RPBE//rev-vdW-DF2 run on elementary step CH3CH(CH2)OH* + * → CH3C(CH2)OH* + H* on Mo(110) finished: activation barrier relative to the adsorbed reactant = 0.34 eV
r2SCAN+rVV10 run on B2H6/NiSi(010) adsorption system, bare substrate, Pnma axes with b < a and b < c, coverage 0.89 per nm², intact (remark: the thin slab distorts; the surface is metastable, as it has a lower form; at best metastable, as a reacted form is lower in r2SCAN+rVV10; a bond of the surface opens) finished: distortion energy of the surface on adsorption = 0.58 eV, adsorbate deformation energy = 0.78 eV, interaction energy between the distorted adsorbate and distorted surface = -2.22 eV, change in nonlocal dispersion energy on adsorption = -0.20 eV
r2SCAN with HSE06 band edges run on monoclinic HfO2 [P21/c], interstitial Mg (remark: the carriers may be the host's own; a lower state may be missing; a further charge may be stable) finished: most positive stable charge = 2 e, lowest stable defect charge state = 1 e
DFT-PBEsol run on Cu20Si80 (amorphous), melt-quenched (remark: not fully relaxed; a learned potential made the glass) finished: DOS at EF = 0.19 states/(eV atom)
ωB97M-V//ωB97X-D3(BJ) run on removal of one neutral oxygen atom from gaseous MnOCl2⁻ to leave MnCl2⁻ (remark: not checked against measurements; unsure, as CCSD(T) disagrees; spin-contaminated) finished: dissociation energy (T = 0 K) = 4.17 eV
RPBE on r2SCAN geometries run on silicon carbide (SiC) [F-43m, #216], C knock-on, bonded to 4 Si, 184-atom cell at 0 K, kicked along [0.75 0.4 1], 54° from pointing at a bonded neighbour, on a line that passes 1.0 Å from the C atom 2.9 Å ahead, one trajectory after a recoil of 27.1 eV (remark: not checked against measurements; run without spin, though a magnetic state lies lower) finished: stored defect energy after relaxation = 10.82 eV
RPBE//rev-vdW-DF2 run on Ti(HN(CH3)2)(N(CH3)2)2Cp(NH) adsorbed on N/Ti-terminated TiN(100) (remark: the same calculation in rev-vdW-DF2 missed its lab check) finished: energy of formation from Ti(s), CH4(g), NH3(g) and H2(g) = 12.62 eV
DD-r2SCAN run on quartz (silica) [P3_221, #154], carbon replacing silicon neighboring fluorine replacing oxygen, in its lowest form at each charge (remark: depends on the cell's size; not checked against measurements) finished: V_rel (q = -1, EF = VBM) = -33.7 Å³, relaxation volume at charge -1, Fermi level at the bottom of the conduction band = -54.4 Å³, biaxial strain coefficient of the formation energy ((001) plane, tensile strain positive) in charge state -1, Fermi energy at the valence-band maximum = 133 meV/%, strain sensitivity of the defect formation energy under [100] uniaxial tensile stress, signed minimum over orientations (q = -1, Fermi level at VBM) = -13 meV/%, strain coefficient of the formation energy (tension positive) for uniaxial loading along [100] with free lateral relaxation, most positive over orientations, charge -1, Fermi level at EV = 121 meV/%
ωB97M-V//ωB97X-D3(BJ) run on dissociation of TaF(NH2)⁺ into TaF⁺ and NH2 in the gas phase (remark: not checked against measurements; a ground state's spin is unsure) finished: dissociation energy (T = 0 K) = 4.91 eV
harmonic transition-state theory on rev-vdW-DF2 run on scission of CO2* into CO* and O* on the (011) face of IrSi terminated by Si (axes b < a < c) (remark: this method missed its lab check on barriers) finished: log10 k_fwd (s⁻¹) at 200 °C = 6.9, log10 k_fwd (s⁻¹) at 300 °C = 8.1, log10 k_fwd (s⁻¹) at 400 °C = 8.9, log10(k_rev/s⁻¹) at 300 °C, per site at unit coverages = 10.9, base-10 logarithm of the reactive sticking coefficient at 300 °C = -0.3
r2SCAN+rVV10 run on freestanding (110)-oriented monoclinic Hf0.5Zr0.5O2 (P21/c) thin film with a thickness of 8 cation layers, Hf and Zr in alternate planes, in-plane lattice relaxed, with areas as cut, bare (remark: not checked against measurements) finished: cation sublattice layer spacing L1–L2 (L1 at the surface, both faces averaged) = 1.247 Å, cation sublattice layer spacing L2–L3 (L1 at the surface, both faces averaged) = 2.265 Å, cation sublattice layer spacing L3–L4 (L1 at the surface, both faces averaged) = 1.433 Å, cation sublattice layer spacing L4–L5 (L1 at the surface, both faces averaged) = 2.173 Å
ωB97M-V//PBE0-D3(BJ) run on gas-phase reaction Mo(CO)5(NCMe) → Mo(CO)5 + MeCN, NCMe: acetonitrile (remark: this method missed its lab check) finished: bond-breaking enthalpy at 298 K = 117.8 kJ/mol, ΔG (298 K, 1 bar) = 72 kJ/mol, ΔG (500 K, 1 bar) = 38 kJ/mol, ΔG (700 K, 1 bar) = 5 kJ/mol
DFT-r2SCAN run on amorphous InGaZnO4 of low density (4.75 g/cm³), Zn atom (bonded to 4 O; to 3 O without the defect; 2.43 Å from the defect) at interstitial H (charge +1; as a hydroxyl; nearest metals Zn at 2.4 Å, In at 2.5 Å, Zn at 2.6 Å, Ga at 3.3 Å and Ga at 3.7 Å) (remark: not checked against measurements; a learned potential made the glass; without the cell's charged background, about 0.2 eV higher per unit of positive charge; with the core hole its sign may differ) finished: initial-state chemical shift of the Zn 1s binding energy from its mean in the defect-free film = 0.30 eV, change in the atom's initial-state Zn 1s binding energy on introducing the defect = 0.23 eV
r2SCAN+rVV10 run on Fe-doped polar orthorhombic ZrO2 (Pca2₁) with Fe on 12.5% of cation sites and charge-compensating vacancies on 3.12% of O sites, stress-free, one quasi-random Zr28Fe4O62 cell, uniform polarization reversal with oxygen crossing the cation planes, through Pbcm (remark: this method missed its lab check; includes an atom's hop to another site; an electronic state is unsure; real films switch at far lower fields) finished: intrinsic Ec from the steepest slope of the path (forward) = 13.4 MV/cm, Ec (intrinsic, max. path slope, backward) = 11.1 MV/cm
r2SCAN on r2SCAN+rVV10 geometries run on OSG network (SiCOH) of composition Si22C22O33H66 with as many CH3 groups as silicon atoms, reaction Si-CH3 + H2 → Si-H + CH4 of one molecule with one Si-CH3 bond, at one 1.84 Å bond picked as typical, with the attacked Si bonded to 3 O and 1 C, and the leaving C to 3 H and 1 Si at angles of 110°, 111° and 113° to the bond (remark: the same calculation in r2SCAN+rVV10 missed its lab check on reaction energies; the glass is a bond-switching model) finished: E(reacted glass) + E(gas-phase by-product) − E(pristine glass) − E(gas-phase reactant) = -0.15 eV
unimolecular rate theory on PBE0-D3(BJ) run on gaseous BHF2, 10 Pa in 100 Pa of N2 (remark: the same calculation in ωB97M-V missed its lab check on main-group rates) finished: log10 of the total rate of unimolecular breakdown in one step, in s⁻¹, at 100 °C = -46.6, log10 of the total rate of unimolecular breakdown in one step, in s⁻¹, at 200 °C = -34.3, log10 of the total rate of unimolecular breakdown in one step, in s⁻¹, at 300 °C = -26.2, log10 of the total rate of unimolecular breakdown in one step, in s⁻¹, at 400 °C = -20.6
DFT-r2SCAN run on amorphous Ga-Zn oxide (Ga:Zn = 1:1), O atom (neighbours Ga at 1.86 Å (which has 4 O), Ga at 1.94 Å (3 O), Zn at 1.94 Å (4 O); 3.08 Å from the defect) at an O vacancy (charge 0; the missing O was bonded to 1 Ga and 2 Zn; nearest metals Ga at 1.4 Å, Zn at 1.6 Å, Zn at 2.2 Å, Ga at 3.1 Å and Ga at 3.5 Å) (remark: such values missed their lab check; a learned potential made the glass) finished: ¹⁷O NMR quadrupolar coupling parameter C_Q = 3.94 MHz, quadrupolar asymmetry parameter ηQ = 0.72
DFT (LDA) run on 2 QL α-In2Se3 film (octahedral sides in, tetrahedral sides out) sheared from AbBcA BaCcB to AbBcA CbAaC stacking order, at -1% biaxial strain, sites lettered from the bottom, anions in capitals (remark: not checked against measurements) finished: single-layer 2D elastic constant C11 = 76.3 N/m, single-layer 2D elastic constant C12 = 32.4 N/m
harmonic transition-state theory on r2SCAN+rVV10//rev-vdW-DF2 run on CHCHCHCCHC + O → CCHCHCCHC + OH reaction with all species adsorbed on Rh(111) (remark: the same calculation in rev-vdW-DF2 missed its lab check on barriers; the slab's lower magnetic state isn't used) finished: log10 of the forward rate constant in s⁻¹ at 200 °C, per site at unit coverages = -0.6, log10 of the forward rate constant in s⁻¹ at 300 °C, per site at unit coverages = 1.8, log10 of the forward rate constant in s⁻¹ at 400 °C, per site at unit coverages = 3.5, log10(k_rev/s⁻¹) at 300 °C, per site at unit coverages = 1.0
r2SCAN ΔSCF run on amorphous In-Ga-Zn oxide (In:Ga:Zn = 5:1:3), hydroxyl's O at an O vacancy holding two H (charge +2) (remark: a learned potential made the glass; some sites include a lasting rearrangement of the glass) finished: 1σ spread of the O 1s core-level binding-energy shift over 4 sites = 0.32 eV
DFT-r2SCAN run on tantalum diboride (TaB2) [P6/mmm, #191], copper diffusion via vacancies, on Ta's site, paired with a vacancy of Ta (remark: not checked against measurements; the ideal crystal is unstable in this method) finished: vacancy–solute binding energy, positive for attraction = 0.17 eV
HSE06 ΔSCF on r2SCAN+rVV10 geometries run on OH-terminated m-ZrO2(-111) (4.5 bridging OH nm⁻²), N atom (in C6H4N3; bonded to N and C; accepting an H bond from O) of reacted benzotriazole (split into C6H4N3 (on Zr) and H (on O)), coverage 0.75 per nm² (remark: its lab check passed, but had no case like this; other products may be lower) finished: binding energy Eb of the nitrogen 1s level with respect to the vacuum level of the surface without adsorbates (calibrated to one measured line) = 404.17 eV
HSE06-D3(BJ)//r2SCAN+rVV10 run on fluorinated β-Ga2O3(010), with 11.6 F per nm², reaction Ga* + 3 F* + 2 CH3OH(g) → Ga vacancy + GaF(OCH3)2(g) + 2 HF(g) at a top Ga atom (originally bonded to 3 F and 2 O), 1.37 nm² cell (remark: r2SCAN+rVV10 missed its lab check on which materials etch; the surface is metastable, as it has a lower form) finished: energy of the overall reaction per atom removed = 4.81 eV
binary-encounter-Bethe (BEB) theory on Hartree-Fock orbitals with an ωB97M-V threshold run on gaseous MoCl3(OEt), name: trichloro(ethoxo)molybdenum (remark: not checked against measurements; Hartree-Fock's electronic state may differ from DFT's) finished: total electron-impact ionization cross section at 70 eV = 18.9 Å², total electron-impact ionization cross section at 100 eV = 18.7 Å², total electron-impact ionization cross section at 200 eV = 15.0 Å², total electron-impact ionization cross section at 500 eV = 8.89 Å², total electron-impact ionization cross section at 1000 eV = 5.41 Å²